Simulation summary

- Ba1 Mg1 O6 Sr1 W1 (No. 216): r²SCAN formation energy -3.00 eV/atom
- Cl1 La2 Lu1 O4 (No. 123): r²SCANh formation energy -3.53 eV/atom
- SmNi2Ge2 (P4/nmm): PBE formation energy -0.69 eV/atom
- CsPb3O6 (C2/m), no spin: r²SCAN formation energy -1.05 eV/atom
- B1 N1 Ni1 Y1 (No. 129): PBE formation energy -1.09 eV/atom
- Al2 Mg1 Ni1 (No. 225): PBE formation energy -0.12 eV/atom
- LaFeRuO6 (P21/m): r²SCAN+U formation energy -1.99 eV/atom
- CsH (I41/amd): r²SCAN formation energy -0.15 eV/atom [lab value: CsH (Fm-3m): formation enthalpy -12 kcal/mol (298 K)]
- Cl5 Na4 Tl1 (No. 63): r²SCAN+rVV10 formation energy -1.93 eV/atom
- LaVSe3 (Cmcm): PBE formation energy -1.20 eV/atom
- La2CoMnO6 (R-3): r²SCAN+U formation energy -2.84 eV/atom
- CaMnO2 (Pmmn): PBEsol formation energy -2.09 eV/atom
- Co6 Fe3 Pr2 Si9 (No. 139): r²SCAN formation energy -0.51 eV/atom
- In2 Mg1 Po4 (No. 121): r²SCAN+rVV10 formation energy -0.41 eV/atom
- Br5 Cs3 Mg1 (No. 140): r²SCAN+rVV10 formation energy -1.96 eV/atom
- perovskite CaOsO<sub>3</sub>: r²SCAN formation energy -1.96 eV/atom